Computed values

C12H2AgCl2N4 (space group P2/c) was studied in r²SCAN+rVV10, where its partial DOS of Ag 4d states at EF per eV and Ag atom equals 0.10, its partial DOS of C 2p states at EF per eV and C atom equals 0.096, its partial DOS of N 2p states at EF per eV and N atom equals 0.15, its partial DOS of H 1s states at EF per eV and H atom equals 0.00 and its partial DOS of Cl 3p states at EF per eV and Cl atom equals 0.023.